Simulation summary

When VWN (Imma) is calculated with DFT (PBEsol), the lowest optical phonon at the zone centre (negative if imaginary) is 139.7 cm⁻¹, the electron-phonon coupling constant λ is 0.422 and the electrons' mean free path at 300 K is 5.068 nm.
When ZnCdSn2P3As (P1) (+1% biaxial strain in the (001) plane) is calculated with DFT (PBEsol), the lowest optical phonon at the zone centre (negative if imaginary) is 61.48 cm⁻¹.
We ran DFT (r2SCAN) on Li4Cl3Br (Pm-3m) (+2.4% biaxial strain in the (001) plane) and found that its lowest optical phonon at the zone centre (negative if imaginary) is 50.93 cm⁻¹.
When 10H-zinc sulfide (-0.75% biaxial strain in the (11-20) plane) is calculated with DFT (PBEsol), the lowest optical phonon at the zone centre (negative if imaginary) is 26.93 cm⁻¹, the mean electronic relative permittivity is 6.083 and the long-wavelength refractive index (mean over directions) is 2.466. When unstrained ZnS (phase not stated) is measured, the electronic permittivity is 5.1 and the refractive index is 2.356 (Ag-activated).
When ZrTa₂C (Cmmm) (+2% biaxial strain in the (001) plane, other dimensions held) is calculated with DFT (r2SCAN), the lowest optical phonon at the zone centre (negative if imaginary) is 110.4 cm⁻¹.
When Ga7P2As5 (R3m) is calculated with DFT (PBEsol), the lowest optical phonon at the zone centre (negative if imaginary) is 35.88 cm⁻¹.
When Y₂CN₂O₂ (P-3m1) is calculated with DFT (PBEsol), the lowest optical phonon at the zone centre (negative if imaginary) is 120.2 cm⁻¹, the mean electronic relative permittivity is 4.126, the long-wavelength refractive index (mean over directions) is 2.031 and the birefringence (extraordinary less ordinary index) is 0.315.
When Si3GeC6 (Cm) (-1.5% biaxial strain in the (100) plane) is calculated with PET-MAD-S 1.6 (machine-learned potential), the lowest optical phonon at the zone centre (negative if imaginary) is 183.7 cm⁻¹.
We ran DFT (PBEsol) on ordered Mg₀.₂₅Cd₀.₅Zn₀.₂₅Se (R3m) and found that its lowest optical phonon at the zone centre (negative if imaginary) is 28.57 cm⁻¹.
We ran DFT (r2SCAN) on ScSn₃C₃N (Pm) (on the lattice of GaSn3C3N) and found that its lowest optical phonon at the zone centre (negative if imaginary) is 92.94 cm⁻¹.
We ran DFT (r2SCAN) on AlB₃P₂Bi₂ (Cmm2) and found that its lowest optical phonon at the zone centre (negative if imaginary) is -115.2 cm⁻¹.
We ran r2SCAN+D3(BJ) on AgH₂N (P-42₁m) and found that its lowest optical phonon at the zone centre (negative if imaginary) is -166.5 cm⁻¹.
When Cd₂GaPN₄ (Pmn2₁) is calculated with PET-OMat-S (machine-learned potential), the lowest optical phonon at the zone centre (negative if imaginary) is 75.92 cm⁻¹.
We ran DFT (r2SCAN) on Li₃CeBi₂ (P-3m1) (+0.75% biaxial strain in the (10-10) plane) and found that its lowest optical phonon at the zone centre (negative if imaginary) is 62.79 cm⁻¹.
We ran DFT (PBEsol) on Cd₄SnS₃Se₂ (Imm2) and found that its lowest optical phonon at the zone centre (negative if imaginary) is 48.16 cm⁻¹.
We ran DFT (PBEsol) on Y₂ScPt₆Pd₃ (C2/m) (+1.5% biaxial strain in the (010) plane) and found that its lowest optical phonon at the zone centre (negative if imaginary) is 68.76 cm⁻¹.